{"formula": "a-InGaZnO4 model prepared by cooling at 270 K/ps", "case": "O atom (bonded to 1 In and 2 Ga; to 1 In, 2 Ga and 1 Zn without the defect; 1.89 Å from the defect) at interstitial H (charge +1; as a hydroxyl; nearest metals In at 2.6 Å, In at 2.7 Å, In at 2.8 Å, Ga at 2.8 Å and Zn at 2.9 Å)", "xc": "HSE06 on r2SCAN geometries", "remark": "such values missed their lab check; a learned potential made the glass; includes a lasting rearrangement of the glass", "C_Q(¹⁷O) [MHz]": 4.79}